DFT results

B at the (10-12)[1-210] symmetric tilt grain boundary in hcp Ru, interstitial, 2.92 solute atoms per nm² by r²SCAN + Landauer transport (remark: this method missed its lab check on pure metals' clean boundaries; may not be converged) → added area-specific resistance vs. the undoped boundary 0.002 fΩ m², resistance-area product 0.546 fΩ m², mean electron reflectivity 48.7 %, ballistic Landauer conductance per unit area 0.8916 ×10¹⁵ S/m²